Calculated properties

According to r2SCAN on r2SCAN+rVV10 geometries, intact adsorbed Mo(C6H6)2 on α-cristobalite SiO2(101) with 4.9 single silanols per nm² (coverage 0.61 per nm²) has a change in vacuum level on adsorption (after minus before) of -0.53 eV.